| crystal | case | method | remark | H_rel (298 K, separated reactants as zero) [kJ/mol] |
|---|---|---|---|---|
| reactant complex of the gas-phase abstraction Mo(N(CH3)2)4 + OH → Mo(CH3NCH2)(N(CH3)2)3 + H2O | total electron spin 1/2 | PW6B95-D3(BJ)//ωB97X-D3(BJ) | not checked against measurements | -283.0 |